First-principles data

Calculations on the (11$\bar{2}$0) surface of YAuZn$_4$ intermetallic in P6/mmm (t$_{film}$ = 6.6 Å) with r2SCAN+rVV10 yield a calculated energy gap of 0.00 eV.

With LAK, we obtain for niobium vanadium oxide (NbVO$_5$) in Pmn2$_1$ a calculated energy gap of 2.24 eV.

Calculations on Y2AlGaO6 in R-3 with HSE06@PBE yield a calculated energy gap of 6.40 eV.

Calculations on AlInPAs in Pm with PBE0 yield a calculated energy gap of 2.56 eV.

With DFT (PBE), we obtain for cesium barium bromide (Cs$_4$BaBr$_6$) in R$\bar{3}$c a calculated energy gap of 4.28 eV.

With vdW-DF, we obtain for the (10-10) surface of Sc2AlN3 in P-3m1 (8.0 Å film) a calculated energy gap of 0.82 eV.

With DFT (PBE), we obtain for zinc blende cadmium selenide a calculated energy gap of 0.50 eV. Measurements on CdSe (F-43m) find a band gap of 1.7 eV (zincblende, 300 K).

With r2SCAN meta-GGA, we obtain for PbSi5Ge4C2 in Cm a calculated energy gap of 0.00 eV.